compound; system; theory; remark; ¹⁷O quadrupole coupling C_Q (eQV_zz/h) [MHz]; electric-field-gradient (EFG) asymmetry η
amorphous InGaO_x (In/Ga = 3/1); O atom (bonded to 2 In and 1 Ga at 1.83 to 2.16 Å) (the lower in coupling of 2 such), defect-free, melt-quenched sample 4; DFT (r2SCAN); "such values missed their lab check; a learned potential made the glass"; 3.99; 0.50